Calculated properties

Task: estimate the HSE06 result for a La–C defect pair (La(Al)–C(O)) in α-aluminium oxide (charge -1, spin 1/2, about C1 symmetry, nucleus: Al with 5 O at 1.88 to 2.06 Å and 1 C at 1.89 Å, 1.89 Å from the atom with the most spin) (remark: the isotropic part lacks core polarization).
Answer: principal ²⁷Al hyperfine coupling of smallest magnitude -35.4 MHz, intermediate-magnitude principal component of A(²⁷Al) -40.8 MHz and aluminum-27 A-tensor principal value with the largest magnitude -41.1 MHz

Task: estimate the HSE06 result for an Ir substitutional on Al (Ir(Al)) in AlN (aluminium nitride) (charge -2, spin 1, about C3v symmetry, nucleus: Al with 4 N at 1.83 to 1.93 Å, 3.09 Å from the atom with the most spin, mean of 6 alike) (remark: the isotropic part lacks core polarization).
Answer: principal ²⁷Al hyperfine coupling of smallest magnitude -1.32 MHz, intermediate-magnitude principal component of A(²⁷Al) -3.13 MHz and aluminum-27 A-tensor principal value with the largest magnitude -3.45 MHz